Calculated properties

crystal	symmetry	theory	net magnetic moment μ [Bohr magnetons per atom]
arsenic	P-3m1, trigonal	r2SCAN+rVV10	0.00
Cr2VWO8	Imm2, orthorhombic	r2SCAN+U	0.58